Calculated properties

- Si vacancy near the nitrided SiO2/4H-SiC interfaces on both polar faces, 6.4 Å into the 4H-SiC from interface 2, the C face, (000-1), of 4H-SiC against nitrided SiO2, at a site bonded to 4 C: HSE06 (remark: one site in one model; the defect moves or rebonds away from this site; this method missed its lab check) transition level above valence band of 4H-SiC (+2/+1) 1.35 eV, transition level below conduction band of 4H-SiC (+2/+1) 1.79 eV, transition level above valence band of amorphous SiO2 (+2/+1) 3.69 eV, transition level below conduction band of amorphous SiO2 (+2/+1) 3.78 eV, transition level above valence band of 4H-SiC (+1/0) 2.03 eV, transition level below conduction band of 4H-SiC (+1/0) 1.10 eV